DFT results

[DFT-r2SCAN] monolayer PbGeSSe in the SnS structure (Ge, S above, Pb, Se below), whole-cell coherent switching, frozen lattice (remark: not checked against measurements): polarization switching barrier = 402.53 meV per 4-atom cell